α-alumina (R-3c), nearest-neighbor F<sub>O</sub>–C<sub>Al</sub> pair, defect charge +3, C1 point symmetry
functional: HSE06 at r2SCAN's lattice
average distance between the defect C atom and 3 neighboring O atoms: 1.292 angstrom
average distance between the defect F atom and 2 neighboring Al atoms: 1.863 angstrom